Calculated properties

Within harmonic transition-state theory on r²SCAN+rVV10//rev-vdW-DF2, the splitting of an acac ligand from adsorbed Mo(acac)3, giving adsorbed Mo(acac)2 and co-adsorbed acac, on the molybdenum (110) surface precovered with 3.4 C2H5 per square nanometre (1.75 nm² cell, acac: acetylacetonate) (remark: the same calculation in rev-vdW-DF2 missed its lab check on clean surfaces' barriers; may be too fast, as any rise to the separated fragments isn't counted) is found to have a log10 kf(200 °C) in s⁻¹ of 10.8, a log10 kf(300 °C) in s⁻¹ of 11.5, a log10 kf(400 °C) in s⁻¹ of 12.0 and a common logarithm of the reaction probability per surface collision from the gas phase at 300 °C, layer blocking not included of 0.0.